Simulation summary

| compound | space group | functional | electronic DOS in a window of about ±0.4 eV centered on the Fermi energy [states/eV per atom] |
|---|---|---|---|
| CuSr2Ba | R3m | rVV10 | 1.056 |